First-principles data

InGaZnO₄ (amorphous, quench rate = 270 K/ps), Zn atom (bonded to 3 O; to 4 O without the defect; 3.73 Å from the defect) at an O vacancy (charge +2; the missing O was bonded to 1 In, 1 Ga and 1 Zn; nearest metals Zn at 2.1 Å, In at 2.5 Å, Ga at 3.0 Å, Ga at 3.1 Å and Ga at 3.5 Å)
functional: HSE06 on r2SCAN geometries
remark: such values missed their lab check; a learned potential made the glass
quadrupole coupling C_Q of ⁶⁷Zn: 43.2 MHz